Simulation summary

bare TiN(100), reaction hexyne → C6H9* + H* (by C-H scission, with the H going to the surface's N; hexyne = 3-hexyne), 1.16 nm² cell by r²SCAN+rVV10 (remark: not checked against measurements) => final-state energy with products adsorbed, relative to reactants at infinite separation -0.33 eV
reaction HCl* → Cl* + H* on Si-terminated tetragonal MoSi2(112) precovered with 3.2 Cl per nm², A = 1.24 nm² by optB88-vdW//rev-vdW-DF2 (remark: not checked against measurements) => reaction energy with each species adsorbed separately -1.21 eV
elementary step acacH* → acac* + H* on the (110) surface of molybdenum, Hacac: acetylacetone (enol), acac: acetylacetonate by rev-vdW-DF2 (remark: not checked against measurements) => reaction energy with each species adsorbed separately -1.23 eV
the reaction AlBrCl3* → AlCl3* + Br* on Al/Sc-terminated Al3Sc(111) by RPBE//rev-vdW-DF2 (remark: this method puts whole depositions too far uphill) => reaction energy with each species adsorbed separately -0.53 eV